[our DFT code (r2SCAN)] WS2 grown at 1100 °C (anion share 0.76) with Nb at a doping level of 10^20.3 cm⁻³: decimal logarithm of the hole number density per cubic centimetre = 20.30, solute supersaturation Δμ = -0.390 eV
[VASP (PBEsol with hybrid band edges)] CuI, doped with 10^19.5 cm⁻³ Li, grown at 350 °C with anion share 0.6: decimal logarithm of the hole number density per cubic centimetre = 18.92, thermal ionisation energy of the acceptor = 0.150 eV
[HSE (33% exact exchange) defect energies in mass action] GaAs grown at 850 °C (anion share 0.55) with Zn at a doping level of 10^19.15 cm⁻³: decimal logarithm of the hole number density per cubic centimetre = 19.15, solute supersaturation Δμ = -0.421 eV
[our DFT code (r2SCAN)] GaP, doped with 10^17 cm⁻³ Zn, grown at 500 °C with anion share 0.7 and 10^−1 bar of hydrogen, annealed at 475 °C: decimal logarithm of the hole number density per cubic centimetre = 16.98, solute supersaturation Δμ = -0.618 eV